Simulation summary

the reaction Ti(C2H5)F3* + H* → TiF3* + C2H6* on Al-terminated Al3Ti(110)
functional: harmonic transition-state theory on r2SCAN+rVV10//rev-vdW-DF2
remark: the same calculation in rev-vdW-DF2 missed its lab check on barriers
log10 of the forward rate coefficient in s⁻¹ per surface site at 200 °C, for unit coverages of the reactants: 5.2
log10 of the forward rate coefficient in s⁻¹ per surface site at 300 °C, for unit coverages of the reactants: 6.7
log10 of the forward rate coefficient in s⁻¹ per surface site at 400 °C, for unit coverages of the reactants: 7.8

reaction CpH* → (Cp)* + H* on Al/Ni-terminated NiAl(110) precovered with 6.4 Al(CH3) per nm², lateral cell area: 0.94 nm²
functional: harmonic transition-state theory on rev-vdW-DF2
remark: this method missed its lab check on clean surfaces' barriers; the layer rearranges into a higher form than its reference, and a lower one may exist
log10 of the forward rate constant in s⁻¹ at 200 °C: -12.5
log10 of the forward rate constant in s⁻¹ at 300 °C: -8.4
log10 of the forward rate constant in s⁻¹ at 400 °C: -5.5
base-10 logarithm of the per-site reverse rate constant in s⁻¹ at 300 °C and unit coverages: 0.7
log10(sr) at 300 °C, with sr the reactive sticking coefficient without blocking by the layer: -21.9

reaction RhO(hfac)* → Rh(hfac)* + O* on Rh(211), hfac: hexafluoroacetylacetonate
functional: harmonic transition-state theory on optB88-vdW//rev-vdW-DF2
remark: the same calculation in rev-vdW-DF2 missed its lab check on barriers; the barrier may be far too high, as the path may not begin at the reactant's lowest pose; no saddle was found on the path
log10 of the forward rate constant in s⁻¹ at 200 °C: 6.9
log10 of the forward rate constant in s⁻¹ at 300 °C: 8.2
log10 of the forward rate constant in s⁻¹ at 400 °C: 9.1
base-10 logarithm of the per-site reverse rate constant in s⁻¹ at 300 °C and unit coverages: 7.7

reaction Si(CH3)(N(CH3)2)* → SiN(CH3)2* + CH3* on Mo(110)
functional: harmonic transition-state theory on optB88-vdW//rev-vdW-DF2
remark: the same calculation in rev-vdW-DF2 missed its lab check on barriers
log10 of the forward rate constant in s⁻¹ at 200 °C: 3.1
log10 of the forward rate constant in s⁻¹ at 300 °C: 4.9
log10 of the forward rate constant in s⁻¹ at 400 °C: 6.1
base-10 logarithm of the per-site reverse rate constant in s⁻¹ at 300 °C and unit coverages: 2.4

decomposition of surface-bound CH3C(N)(O)N to surface-bound CH3C(N)N and oxygen adatom on Cu(111)
functional: harmonic transition-state theory on RPBE//rev-vdW-DF2
log10 of the forward rate constant in s⁻¹ at 200 °C: 11.1
log10 of the forward rate constant in s⁻¹ at 300 °C: 11.4
log10 of the forward rate constant in s⁻¹ at 400 °C: 11.7
base-10 logarithm of the per-site reverse rate constant in s⁻¹ at 300 °C and unit coverages: 0.0

H atom transfer from adsorbed C2H6 to the Si-terminated C54-TiSi2(111) surface, leaving C2H5*
functional: harmonic transition-state theory on r2SCAN+rVV10//rev-vdW-DF2
remark: the same calculation in rev-vdW-DF2 missed its lab check on barriers
log10 of the forward rate constant in s⁻¹ at 200 °C: -3.0
log10 of the forward rate constant in s⁻¹ at 300 °C: -0.6
log10 of the forward rate constant in s⁻¹ at 400 °C: 1.1
base-10 logarithm of the per-site reverse rate constant in s⁻¹ at 300 °C and unit coverages: 1.1
log10 of the reaction probability per incident gas molecule at 300 °C: -12.7

formation of C2H6* and Zn* from Zn(C2H5)* and H* on Co(0001)
functional: harmonic transition-state theory on rev-vdW-DF2
remark: this method missed its lab check on barriers
log10 of the forward rate coefficient in s⁻¹ per surface site at 200 °C, for unit coverages of the reactants: -2.6
log10 of the forward rate coefficient in s⁻¹ per surface site at 300 °C, for unit coverages of the reactants: 0.1
log10 of the forward rate coefficient in s⁻¹ per surface site at 400 °C, for unit coverages of the reactants: 2.1
base-10 logarithm of the per-site reverse rate constant in s⁻¹ at 300 °C and unit coverages: -0.5

reaction Ru(tmm)(CO)3* → Ru(CH2C(CH)CH2)(CO)3* + H* on Ru(10-15), tmm: trimethylenemethane
functional: harmonic transition-state theory on rev-vdW-DF2
remark: this method missed its lab check on barriers; it probably has a faster way to split
log10 of the forward rate constant in s⁻¹ at 200 °C: 7.5
log10 of the forward rate constant in s⁻¹ at 300 °C: 8.6
log10 of the forward rate constant in s⁻¹ at 400 °C: 9.3
base-10 logarithm of the per-site reverse rate constant in s⁻¹ at 300 °C and unit coverages: 1.3
log10 of the reaction probability per incident gas molecule at 300 °C: 0.0

reaction NH2* + O* → NH* + OH* on Ru/Si-terminated CsCl-type RuSi(110)
functional: harmonic transition-state theory on rev-vdW-DF2
remark: this method missed its lab check on barriers; a lower minimum lies just before the saddle
log10 of the forward rate coefficient in s⁻¹ per surface site at 200 °C, for unit coverages of the reactants: 6.8
log10 of the forward rate coefficient in s⁻¹ per surface site at 300 °C, for unit coverages of the reactants: 7.9
log10 of the forward rate coefficient in s⁻¹ per surface site at 400 °C, for unit coverages of the reactants: 8.6

reaction NiF* → Ni* + F* on Ni-terminated δ-Ni2Si(100) (axes b < a < c)
functional: harmonic transition-state theory on optB88-vdW//rev-vdW-DF2
remark: the same calculation in rev-vdW-DF2 missed its lab check on barriers; the saddle is mainly another motion than the bond's breaking
log10 of the forward rate constant in s⁻¹ at 200 °C: 11.4
log10 of the forward rate constant in s⁻¹ at 300 °C: 11.7
log10 of the forward rate constant in s⁻¹ at 400 °C: 11.8
base-10 logarithm of the per-site reverse rate constant in s⁻¹ at 300 °C and unit coverages: 5.8

the reaction HCl* + O* → OH* + Cl* on Si-terminated NiSi2(111)
functional: harmonic transition-state theory on optB88-vdW//rev-vdW-DF2
remark: the same calculation in rev-vdW-DF2 missed its lab check on barriers; the path may rise further; only an estimate, as no saddle converged
log10 of the forward rate coefficient in s⁻¹ per surface site at 200 °C, for unit coverages of the reactants: 11.8
log10 of the forward rate coefficient in s⁻¹ per surface site at 300 °C, for unit coverages of the reactants: 11.9
log10 of the forward rate coefficient in s⁻¹ per surface site at 400 °C, for unit coverages of the reactants: 11.9
base-10 logarithm of the per-site reverse rate constant in s⁻¹ at 300 °C and unit coverages: -4.6

reaction HF* → F* + H* on Ni/Si-terminated NiSi(010) (axes b < a < c)
functional: harmonic transition-state theory on rev-vdW-DF2
remark: this method missed its lab check on barriers; the saddle is mainly another motion than the bond's breaking
log10 of the forward rate constant in s⁻¹ at 200 °C: 11.3
log10 of the forward rate constant in s⁻¹ at 300 °C: 11.4
log10 of the forward rate constant in s⁻¹ at 400 °C: 11.4
base-10 logarithm of the per-site reverse rate constant in s⁻¹ at 300 °C and unit coverages: -3.2
log10 of the reaction probability per incident gas molecule at 300 °C: -0.8